Computed values

Task: estimate the BEEF-vdW on rev-vdW-DF2 geometries result for an ordered monolayer of the phosphonic acid C2H7O3P (R-PO(OH)2 → RPO3H* + ½ H2, R = ethyl) on clean Ni(111) (3.21 molecules per square nanometre, with 1 in the computational cell) (remark: this kind of calculation missed its lab check; such changes were mostly too negative).
Answer: overlayer-induced change in work function ΔW -1.20 eV

Task: estimate the r2SCAN+rVV10//rev-vdW-DF2 result for the surface reaction SiH2I2* → SiHI2* + H* on the (100) face of δ-Ni2Si (lattice axes ordered b < a < c) with Ni termination and 22.9 preadsorbed Ni per nm² (periodic surface cell of 1.05 square nanometres) (remark: the same calculation in rev-vdW-DF2 missed its lab check on clean surfaces' barriers; may include the slab's own magnetism; the saddle is mainly another motion than the bond's breaking; it binds differently on the clean surface; further bonds break past the saddle).
Answer: ΔΔE_TS (covered − clean, each vs. gas phase) 1.24 eV

Task: estimate the r2SCAN+rVV10//rev-vdW-DF2 result for the reaction Al(MeCp)I2* → AlI2* + (MeCp)* on Al-terminated D023-ZrAl3(110) (remark: this method puts whole depositions too far uphill).
Answer: reaction energy relative to isolated adsorbed species, without coadsorbate interactions -0.12 eV

Task: estimate the transition-state theory with Eckart tunneling on ωB97M-V//ωB97X-D3(BJ) result for the gas-phase ligand exchange Rh(C2H4)2(acac) + GeH4 → RhH(C2H4)2 + GeH3OC(CH3)(CHC(CH3)(O)) (acac: acetylacetonate) (remark: not checked against measurements; a far lower saddle may exist).
Answer: common logarithm of the high-pressure limiting rate coefficient in cm³ molecule⁻¹ s⁻¹ at 100 °C -31.9, common logarithm of the high-pressure limiting rate coefficient in cm³ molecule⁻¹ s⁻¹ at 200 °C -27.9, common logarithm of the high-pressure limiting rate coefficient in cm³ molecule⁻¹ s⁻¹ at 300 °C -25.3 and common logarithm of the high-pressure limiting rate coefficient in cm³ molecule⁻¹ s⁻¹ at 400 °C -23.5

Q: What does TASK give for O interstitial near the amorphous Al2O3/amorphous InGa3Zn2O8 interface (interface 1, depth 5.8 Å (a-InGa3Zn2O8), coordinated by 1 O at charge +2 and by 1 Ga, 2 In, 1 Zn at charge -2) (remark: one site in one model; the glass itself may hold the carrier; the same calculation in HSE06 missed its lab check)?
A: The (+2/+1) charge transition level above the a-InGa3Zn2O8 VBM is 0.30 eV.

Task: estimate the hybrid DFT (HSE06) result for Tc(Ti) in rutile titanium dioxide in P42/mnm (charge +2, spin 1/2, about C2 symmetry, nucleus: O with 3 Ti at 1.87 to 2.00 Å, 4.6 Å from the atom with the most spin, mean of 4 alike).
Answer: principal component of A(¹⁷O) with the smallest absolute value -0.44 MHz, ¹⁷O principal hyperfine coupling constant (middle by magnitude) -0.50 MHz, ¹⁷O HFC principal value A_ii (greatest in magnitude) -1.70 MHz and core correction A_1c to the ¹⁷O Fermi-contact hyperfine coupling 0.20 MHz

Task: estimate the r2SCAN + transition-state theory with r2SCAN vibrations result for MoSi2 in I4/mmm (0.2 at.% excess Si) (remark: this method missed its lab check on diffusion in compounds; may not be converged with the cell's size; a lower path may exist).
Answer: in-plane (basal) diffusion activation energy Q of Si at 300 °C (net atomic transport, not tracer) 4.15 eV, log10 D of Si (D in cm²/s, net transport, not tracer) at 100 °C, perpendicular to the c axis -55.5, log10 D of Si (D in cm²/s, net transport, not tracer) at 300 °C, perpendicular to the c axis -35.9, log10 D of Si (D in cm²/s, net transport, not tracer) at 400 °C, perpendicular to the c axis -30.5, pre-exponential factor of the net-transport (non-tracer) diffusion coefficient of Si in the basal plane 4 cm²/s and V_a of basal-plane D_Si (net-transport diffusivity, not tracer) 1.28 atomic volumes

Task: estimate the r2SCAN+rVV10 result for the ligand transfer F* + BBr3 → Br* + BFBr2, which hands Br to a top Ga atom (originally bonded to 5 F) on fivefold site of GaF3(01-12) (in-plane supercell area: 2.01 nm2) (remark: this method missed its lab check on barriers; a lower path may exist; the saddle may be that of another motion).
Answer: intrinsic activation energy (relative to the adsorbed reactant) 0.14 eV, E_TS − E_separated reactants -1.16 eV and barrier for the reverse step, starting from the adsorbed products 0.13 eV

Q: What does hybrid DFT (HSE06) give for an N atom (bonded to 4 Ga at 1.93 to 1.97 Å; 3.2 Å from the defect's centre; 6.2 Å into the GaN from the interface at the N face (000-1) of GaN) at an N vacancy (charge +1; 6.2 Å into the GaN from the interface at the N face (000-1) of GaN) in a stack of pseudomorphic Al0.25Ga0.75N/GaN(0001) (remark: one small model of the interface; the alloy is an ordered stand-in)?
A: The ground-state N partial charge from intrinsic atomic orbitals is -0.84 e.

Task: estimate the PBE0-D4//rev-vdW-DF2 result for the sublimation 1/2 Zr2(C12H22N2Si2)2(NMe2)4(s) → ZrC16H34N4Si2(g) (molecular crystal, space group C2/c, 2 formula units per primitive cell) (remark: the same calculation in rev-vdW-DF2 missed its lab check on differences between like compounds).
Answer: electronic sublimation energy (no vibrational corrections) 154.4 kJ/mol and latent heat of sublimation at 298 K, estimated by subtracting 2RT from the static energy 149.5 kJ/mol

Task: estimate the DFT (r2SCAN) result for an H atom (neighbours Zn at 1.64 Å (which has 3 O), Zn at 1.73 Å (3 O); nearest O at 2.58 and 2.68 Å) at an O vacancy with one H 3.9 Å away (charge 0; as H on metal; the missing O was bonded to 1 In and 3 Zn; the metals nearest to the vacant site are In at 1.9 Å, Zn at 1.9 Å, In at 2.4 Å, In at 2.6 Å and Zn at 3.2 Å) in amorphous indium-zinc oxide (1:2 In:Zn) (remark: not checked against measurements; a learned potential made the glass; it may ionize in a larger cell; this form is never the stable one in HSE06).
Answer: one-third of the trace of the ¹H hyperfine tensor 10.6 MHz, ¹H HFCC (smallest-magnitude principal component) 9.7 MHz, principal hyperfine parameter A_ii of ¹H (second largest in magnitude) 9.9 MHz and ¹H HFCC (largest-magnitude principal component) 12.4 MHz

Q: What does hybrid DFT (HSE06) give for Cd on Hf's site in monoclinic HfO2 in P21/c (charge -1, spin 1/2, about C1 symmetry, nucleus: Hf with 7 O at 2.04 to 2.25 Å, 2.13 Å from the atom with the most spin) (remark: this charge is never the stable one; the isotropic part lacks core polarization)?
A: The ¹⁷⁷Hf A-tensor eigenvalue of smallest magnitude is -16.4 MHz, the intermediate-magnitude principal value of the ¹⁷⁷Hf hyperfine tensor is -16.8 MHz and the principal component of A(¹⁷⁷Hf) with the largest absolute value is -18.9 MHz.

Q: What does DFT (r2SCAN) give for InGaZnO4 (R3m) with W on 4% of the In sites (4.9×10²⁰ cm⁻³) (crystal with Ga and Zn in separate layers, periodic array of neutral dopants, at the undoped r2SCAN lattice, site symmetry 3m, no spin-orbit coupling) (remark: the same calculation in HSE06 missed its lab check; dopant states pin the Fermi level, so the carrier count is an estimate)?
A: The Moss–Burstein shift from rigid-band filling of the pure host to the same electron concentration is 0.666 eV, the optical mass m_opt of the unperturbed host bands filled to the same electron concentration is 0.331 m_e and the ħω_p (unscreened, undoped host in the RBA, equal electron density) is 1.21 eV.

Task: estimate the RPBE result for an O vacancy near the interface of SiO2 on Si0.75Ge0.25(001) strained to Si (5.7 Å into the amorphous SiO2 from interface 1, total charge 0, reaction: Si-Si + HF → Si-F + H-Si) (remark: one path at one site in one model; the reactants have a lower arrangement; not checked against measurements).
Answer: initial-state energy relative to the isolated neutral site and gas-phase HF 0.57 eV

Q: What does HSE06 on r2SCAN geometries give for an O atom (bonded to 3 In; 2.89 Å from the defect) at an O vacancy with two H 2.1 and 4.1 Å away (charge +2; as one H on metal and a hydroxyl; the missing O was bonded to 1 In and 2 Ga; the metals nearest to the vacant site are Ga at 2.4 Å, In at 2.5 Å, Ga at 2.6 Å, In at 3.2 Å and In at 3.3 Å) in amorphous InGaZnO_x (In/Ga/Zn molar ratio 3/2/1) (remark: such values missed their lab check; a learned potential made the glass)?
A: The ¹⁷O C_Q is 4.94 MHz.

Task: estimate the RPBE ΔSCF on r2SCAN+rVV10 geometries result for a surface Ta atom (bonded to H and 3 N; level with the adsorbate-free surface's top heavy atom; one of 2 alike) beside reacted EtSH (split into C2H5 (on Ta), S (on Ta) and H (on Ta)) on bare θ-TaN(0001), ending in Ta (surface concentration Γ = 1.12 nm⁻²) (remark: its lab check passed, but had no case like this; the surface is metastable, as it has a lower form; its calibration, in a metal, may not carry over; other products may be lower).
Answer: Ta 4f7/2 core-level binding energy relative to E_F (calibrated against one experimental peak) 22.67 eV

Task: estimate the HSE06 on r2SCAN geometries result for a Ga atom (bonded to 4 O; 3.04 Å from the defect) (the lower in coupling of 2 such) at an O vacancy holding two H (charge 0; as two H on metals; the missing O was bonded to 3 Ga; nearest metals Ga at 1.8 Å, Ga at 2.1 Å, Ga at 2.2 Å, Ga at 3.1 Å and Zn at 3.4 Å) in amorphous Ga-Zn oxide (Ga:Zn = 5:1) (remark: such values missed their lab check; a learned potential made the glass; the sign means little, as η is near 1).
Answer: C_Q(⁷¹Ga) 10.3 MHz

Task: estimate the LAK on r2SCAN geometries result for an In atom (neighbours O at 2.09, 2.13, 2.13, 2.16, 2.41 and 2.62 Å; nearest metal In at 3.06 Å; 2.49 Å from the defect) at an O vacancy (charge +2; the missing O was bonded to 4 In; nearest metals In at 2.3 Å, In at 2.5 Å, In at 2.5 Å, In at 2.7 Å and In at 3.7 Å) in am-In2O3 (remark: such values missed their lab check, which had only other elements; a learned potential made the glass).
Answer: QCC C_Q for In-115 -172 MHz and electric field gradient asymmetry parameter 0.24

Task: estimate the HSE06 on r2SCAN geometries result for a Zn atom (neighbours O at 1.88, 1.91 and 2.01 Å; H at 1.93 Å; nearest metal In at 3.14 Å; 1.93 Å from the defect) at an O vacancy holding one H (charge +1; as H on metal; the missing O was bonded to 3 In and 1 Zn; nearest metals Zn at 2.0 Å, In at 2.1 Å, In at 2.2 Å, In at 2.8 Å and In at 3.5 Å) in amorphous indium-zinc oxide (2:1 In:Zn) (remark: such values missed their lab check; a learned potential made the glass; the sign means little, as η is near 1).
Answer: ⁶⁷Zn quadrupole coupling constant (C_Q) 34.7 MHz and electric field gradient asymmetry parameter 0.99

Task: estimate the HSE06 ΔSCF result for an O atom (bonded to 3 Al at 1.76 to 1.94 Å; 5.4 Å from the defect's centre; 2.9 Å into the amorphous Al2O3 from the interface at the Si face (0001) of 4H-SiC) at interstitial H (charge +1; 4.0 Å into the amorphous Al2O3 from the interface at the Si face (0001) of 4H-SiC) in a stack of Al2O3 on 4H-SiC(0001) (remark: atoms' shifts narrowly missed their lab check; one small model of the interface).
Answer: O 1s core-level shift relative to the same atom in the defect-free structure 0.33 eV

Task: estimate the r2SCAN+rVV10 result for the removal of one surface atom as H2O(g) on HCl-dosed hydroxylated m-ZrO2(001), 7.5 bridging OH/nm² before dosing and 0.9 HCl/nm² adsorbed (in-plane supercell area: 1.07 nm2) (remark: not checked against measurements; an upper bound).
Answer: E_rem, lowest value among the sites found, any ligands sourced from the surface 1.91 eV

Q: What does r2SCAN+rVV10 give for a gain peak (mostly the antisymmetric deformation of CH3 bonded to N; the lower in wavenumber of 2 such) in the infrared difference spectrum (after less before, reacting groups only, field normal to the surface, 20 cm-1 line width) of the step Ti(NMe2)4 → Ti(NMe2)3* + NMe2* on bare Ir(111) (1.0 nm² cell) (remark: such values missed their lab check in r2SCAN+rVV10; the product may have lower forms)?
A: The harm. freq. is 1436 cm-1.

Q: What does harmonic transition-state theory on r2SCAN+rVV10//rev-vdW-DF2 give for Al(CH3)2Cl(ads) → Al(CH3)2(ads) + Cl(ads) on Al3Ta(110) (Al termination, I precoverage 5.7 nm⁻²) (periodic surface cell of 1.4 square nanometres) (remark: the same calculation in rev-vdW-DF2 missed its lab check on clean surfaces' barriers; the layer rearranges into a higher form than its reference, and a lower one may exist; any barrier to entering the layer is left out; may be too fast, as any rise to the separated fragments isn't counted)?
A: The log10 γ (reaction probability per gas-phase collision with the surface, no blocking by the layer, 300 °C) is -2.5.

Q: What does HISS give for the arsenic vacancy (V_As) close to the interface of gallium-terminated GaAs(001) with HfO2 (4.7 Å into the GaAs from interface 1, the upper cation-terminated (001) face of GaAs against HfO2, site bonded to 4 Ga) (remark: one site in one model; a metastable level in HSE06; the defect moves or rebonds away from this site; not converged with the cell's size; the same calculation in HSE06 missed its lab check)?
A: The (-1/-2) charge transition level above the VBM of GaAs is 1.50 eV and the (-2/-3) charge transition level above the VBM of GaAs is 0.88 eV.

Task: estimate the r2SCAN+rVV10 result for an orthorhombic (Pca2_1) ZrO2(001) ferroelectric capacitor with W(110) electrodes at zero bias (8 cation planes thick, bcc W strained to fit the film, abrupt single-domain model, polarization counted from cubic fluorite, with 1 O added for each outermost cation at its top interface, polarized toward the top interface) (remark: not checked against measurements; includes any change in the interface's reconstruction).
Answer: formation energy of the O-rich interface from the stoichiometric one, referenced to O2 at 0 K without correction -4.13 eV per O added

Task: estimate the rev-vdW-DF2//r2SCAN+rVV10 result for the etch step (*N)SiF3 + HF(g) → *NH + SiF4(g) (HF breaking the last Si-N back bond; once the site has reacted with 2 HF) on a-Si3N4 (NH2 areal density = 4.3 nm⁻², NH areal density = 4.3 nm⁻²) (scission of the 1.67 Å bond at the Si with starting bonds Si-F 1.58, 1.58, 1.58 Å and Si-N 1.67 Å, in-plane cell area 1.16 nm²) (remark: not checked against measurements; its edge-sharing tetrahedra may be unusually reactive; one patch of a glass that a learned potential made; one site of one small amorphous model; the surface is metastable, as it has a lower form).
Answer: ΔE (separated reactants → separated products) -0.11 eV, energy of reaction from infinitely separated reactants to surface-bound products prior to desorption -0.40 eV and desorption energy of the gas-phase product 0.29 eV

Q: What does r2SCAN+rVV10 give for a neutral B atom on Ga's site in clean (111)A surface of GaAs with 2×2 reconstruction (1.66 nm² simulation cell) (remark: this method missed its lab check)?
A: The surface segregation energy from the fifth atomic layer (negative if favorable) is -0.05 eV and the seg. energy (5th → 3rd atomic plane, negative if the 3rd is preferred) is -0.12 eV.

Task: estimate the r2SCAN+rVV10 result for the reaction OH* + tBuOH → OtBu* + H2O (surface group's replacement) on α-cristobalite SiO2(101) with 4.9 single silanols per nm² (1.63 nm² cell) (remark: charges from the smooth valence density).
Answer: q_Bader(reacting Si) at the TS 3.25 e and q_Bader(reacting H) at the TS 0.65 e

Task: estimate the DFT (r2SCAN) result for an extra Cu atom in amorphous Ta2N (relaxed from the largest voids, mean over sites) (remark: not checked against measurements; a learned potential made the glass; an estimate, as the glass settled further at some sites).
Answer: E_sol (ref. bulk Cu) 0.25 eV

Task: estimate the PBEsol with a finer k-mesh on r2SCAN+rVV10 geometries result for a shorted FeCAP made of (001)-oriented Pca21 Hf0.5Zr0.5O2 and (111)-oriented, titanium-terminated TiN electrodes (8 cation planes thick, ordered alloy, rock-salt TiN strained to fit the film, abrupt single-domain model, polarization counted from cubic fluorite, with Zr in place of all the outermost cations at its top interface, at the top electrode) (remark: the same calculation in r2SCAN+rVV10 missed its lab check; electrons in the film probably pin an interface's barrier; includes any change in the interface's bonding).
Answer: Δφ_Bn on switching P from pointing toward the electrode to pointing away from it 0.52 eV

Task: estimate the optB86b-vdW result for an antiparallel MgBr2/HfSe2 heterobilayer with AbC AcB stacking (MgBr2 on top) (sites labeled bottom to top, uppercase for anions and lowercase for cations, strained to the same lattice parameter) (remark: not checked against measurements).
Answer: electrostatic potential difference (vacuum above minus vacuum below) 130.9 mV, rigid-layer shear mode frequency 14.3 cm-1 and rigid-layer compressional mode frequency 29.6 cm-1

Q: What does ωB97X-D3(BJ) give for the gas-phase reaction MoH2Cp2 + SiF(OH)(OSiH3)2 → MoH(OSiF(OSiH3)2)Cp2 + H2 (second reactant: a molecular model of a silanol beside a fluoride; surface modeled: silica)?
A: The 298 K reaction entropy at 1 bar is -91.7 J/(mol K) and the ZPE contribution to the enthalpy of reaction is -13.6 kJ/mol.